Computed values

According to rev-vdW-DF2, the band of the O-H stretch of hydrogen-bonded OH bonded to Hf and Si (one mode per cell) at the reacting site before the step O-HfCl3* + H2O2 → O-HfCl2(OOH)* + HCl (earlier: HfCl4 binds at O-H and loses Cl as HCl) on α-cristobalite SiO$_2$(101) surface with 4.9 single silanol groups per nm² (cell area 1.6 nm²) (remark: not checked against measurements) has an IR band intensity per simulation cell (electric field along the surface normal) of 0.7 km/mol.